DFT results

We ran BEEF-vdW on a Cᵢ[0] center in La₃InO₃ (space group C2/m) (28-site supercell) (remark: doubtful) and found that its mean density of states in a window of roughly ±0.4 eV centred on E_F is 0.296 states/eV per atom.
We ran r2SCAN+D3(BJ)-ATM on a Hᵢ[0] center in Y₄N₂STe₂ (space group C2/m) (27-site supercell) (remark: doubtful) and found that its total spin moment per cell is 0.169 Bohr magnetons and its max. atomic spin moment m_s is 0.010 Bohr magnetons.
We ran r2SCAN on a Si_Sn center in L12 Pd₃Sn (space group Pm3̄m) (1 in every 8 substituted) and found that its a-axis lattice constant is 3.984 angstrom, its mean dopant–neighbour distance over the 12 closest atoms is 2.759 angstrom and its relative change in volume per atom is -1.394 %.
When a neutral Na vacancy in Na2AgCl3 (space group I4/mmm) (30-atom cell) is calculated with PBEsol, the calculated largest spacing between adjacent energy levels near the Fermi level is 2.275 eV and the calculated HOMO-LUMO gap is 0.000 eV.
We ran HSE06 on AgInSn₃(001) (space group C2/m) (17.4 Å thick film) (remark: doubtful: it includes the strain energy of another functional's geometry) and found that its γ_surf is 0.53 J/m^2.
When an Arᵢ[0] center in MgZr₂Al (space group P4/mmm) (36-site supercell) is calculated with TM, the mean density of states in a window of roughly ±0.4 eV centred on E_F is 0.749 states/eV per atom.
We ran HSE06 on Sr₂SbBr(100) (space group I4₁/amd) (9.7 Å thick film) and found that its EA is 2.11 eV.
When an As_Ni center in ZrNi₂Si₂ (space group I4/mmm) (1 in every 10 substituted) is calculated with PBEsol, the ΔE_sub is 2.68 eV.
When a Cd_In center in CuInBrI₃ (space group P1) (1 in every 5 substituted) is calculated with r2SCAN, the ΔE_sub is 0.69 eV.
We ran r2SCAN on F substituting for C (site 1 of 3) in 6H-SiC (space group P63mc) (1 in 24) (remark: doubtful) and found that its total spin moment per cell is 0.256 Bohr magnetons and its max. atomic spin moment m_s is 0.008 Bohr magnetons.
We ran PBEsol on the (010) surface of MnPt6Zn5 (space group Cmmm) (6.0 Å film) (remark: not the ground state) and found that its average nearest-neighbor distance is 2.613 angstrom, its vertical distance between the film's topmost and bottommost nuclei is 4.202 angstrom and its shortest interatomic distance is 2.562 angstrom.
We ran vdW-DF2 on a (010) film of Mg2NiGa3 (about 8 Å thick (on the ordered crystal's own axes)) and found that its WF is 4.13 eV.
We ran MS1 on a La_Y center in YCuSi (space group P6₃/mmc) (1 in every 8 substituted) and found that its mean density of states in a window of roughly ±0.4 eV centred on E_F is 0.445 states/eV per atom.
We ran MS0 on MgAg₂SiS₄(100) (space group I4̄2m) (13.7 Å thick film) (remark: doubtful: it includes the strain energy of another functional's geometry) and found that its γ_surf is 0.73 J/m^2.
We ran SOGGA on the (112̄0) facet of IrB (iridium monoboride) (space group P6̄m2) (4.5 Å thick film) and found that its γ_surf is 2.84 J/m^2.
When CsLu2Br7 (space group Cmmm) is calculated with r2SCAN, the D_calc is 4.957 g cm⁻³, the average nearest-neighbor distance is 2.908 angstrom, the a-axis lattice constant is 8.840 angstrom, the lattice parameter b is 14.37 angstrom, the lattice parameter c is 5.497 angstrom and the mean Lu–neighbor distance (7 nearest neighbors) is 2.828 angstrom.